According to PBEsol on HSE06 geometries, a complex of O in an interstitial position and a native C interstitial in 4H-carborundum (4H structure, spin-1/2 center with net charge +1 and roughly Cs symmetry) has a spin population summed over all C atoms of 0.74 electrons, a spin population summed over all O atoms of 0.01 electrons and a spin population summed over all Si atoms of 0.26 electrons.